DFT results

Q: What does MACE-MPA-0 (machine-learned potential) give for the Ba2SiO4(010) surface [P2_1/m] (slab thickness = 8.5 Å)?
A: The surface energy is 0.62 J/m².

Task: estimate the MACE-MPA-0 (machine-learned potential) result for a Zn_{Mg}⁰ center (site 2 of 3) in ordered Mg0.375Cd0.375Zn0.25O [Amm2] (32-atom supercell, elemental reference states).
Answer: formation energy 2.74 eV

Q: What does rVV10 give for a 2D sheet of PtNb2Se6 [C2/m] (layer count 2)?
A: The work function is 5.23 eV.

Task: estimate the DFT (LDA) result for the (001) surface of Ni2GeSi [P21/m] (5.7 Å film).
Answer: density of states within about 0.2 eV of the Fermi level 0.545 states/eV per atom

Task: estimate the MN15 result for Na2Mn3Cl8 [R-3m].
Answer: computed widest gap near the Fermi level 6.670 eV, computed gap between filled and empty levels 6.670 eV and largest spin moment on one atom 4.581 μB

Q: What does SevenNet-0 (machine-learned potential) give for Ta4Al2CN [P-3m1]?
A: The shear modulus (Hill average) is 59.64 GPa, the Young's modulus (Hill average) is 163.7 GPa, the elastic constant C11 is 274.0 GPa, the elastic constant C12 is 159.3 GPa, the elastic constant C13 is 186.0 GPa and the elastic constant C33 is 337.0 GPa.

Q: What does DFT-r2SCAN give for Ta substituting for Zr in Zr2Ti3VC6 [P4/mmm] (1 in 8)?
A: The lattice constant a is 3.148 Å, the lattice constant c is 13.22 Å, the mean distance from the doped site to its 6 nearest neighbours is 2.198 Å and the change in volume per atom is -0.844 %.

Task: estimate the SOGGA11-X result for Cs2TlRhCl6 [Fm-3m].
Answer: computed widest gap near the Fermi level 5.765 eV and computed gap between filled and empty levels 5.765 eV

Task: estimate the DFT-PBEsol result for the (010) surface of NbCoAs [Pnma] (3.7 Å film).
Answer: work function 4.38 eV

Q: What does HSEsol give for Li2BaSiTe4 [I-42m]?
A: The mean electron effective mass is 0.32 electron masses.

Q: What does DFT-PBEsol give for HfZr2S2Te3Se [Cm]?
A: The density of states within about 0.4 eV of the Fermi level is 0.242 states/eV per atom.

Task: estimate the DFT-PBEsol result for Mg4Au3Ga [P4/mmm].
Answer: elastic constant C33 95.15 GPa, elastic constant C44 51.16 GPa, Poisson's ratio (Hill average) 0.329, longitudinal speed of sound in a polycrystal 3.658 km/s, transverse speed of sound in a polycrystal 1.845 km/s and elastic Debye temperature 236.8 K